clean RuAl(110) surface, F atom (bonded to B, and to Al of the surface) of intact adsorbed BF3, θ = 1.00 nm⁻²; r2SCAN+rVV10; F–B bond length: 1.44 Å; F–Al bond length to the surface: 2.10 Å; vertical offset Δz from the highest non-H atom of the pre-adsorption surface: 2.1 Å